First-principles data

| compound | space group | method | remark | position of the strongest Raman peak between 120 and 400 cm⁻¹ [cm⁻¹] |
|---|---|---|---|---|
| ReO₃F | No. 13 | r2SCAN+rVV10 | with a line 86% as strong at 185 cm⁻¹ | 239 |